{"compound": "RbFeSe2", "space_group": "I-4m2, tetragonal", "method": "PBEsol", "remark": "not the ground state", "bulk modulus K [GPa]": 31}
{"compound": "ZnSiN2", "space_group": "R-3m", "system": "+1% uniaxial strain along [11-20]", "method": "HSE06", "calculated bandgap [eV]": 3.6}
{"compound": "InGa2P3", "space_group": "I-4m2, tetragonal", "system": "(001) in-plane biaxial strain of +1.5%", "method": "HSE06", "calculated bandgap [eV]": 2.0}
{"compound": "BaCaGe2O6", "space_group": "Fm-3m, cubic", "method": "r²SCAN", "remark": "doubtful", "direction-averaged hole mass m_h (harmonic mean) [m_e]": 0.967}